With PBEsol ΔSCF on r²SCAN+rVV10 geometries, we obtain for a C atom (in C5H13O2Si; bonded to 3 H and O; one of 2 alike) of the adsorbed product of the step O-H* + Si(nPr)(OMe)3 → O-Si(nPr)(OMe)2* + MeOH on silanol-terminated SiO2 (α-cristobalite, (101) face) with 4.9 single ≡Si–OH sites per nm² (adsorbate coverage of 0.61 per nm²) (remark: not checked against measurements; the product may have lower forms) a core-level C 1s binding-energy shift (relative to C bonded to 3 H and O in gaseous Si(nPr)(OMe)3, a mean over 3 such atoms) of 0.08 eV.
Calculations on a C atom (bonded to H and 2 C; one of 5 alike) of intact adsorbed aniline on a-HfO2 functionalized with OH at 6.7 groups/nm² (adsorbate coverage of 0.84 per nm²) with PBEsol ΔSCF on r²SCAN+rVV10 geometries (remark: not checked against measurements; one small patch, and a learned potential made the glass) yield a ΔEB C 1s vs. gas-phase aniline C bonded to H and 2 C, mean over 5 such atoms of -0.53 eV.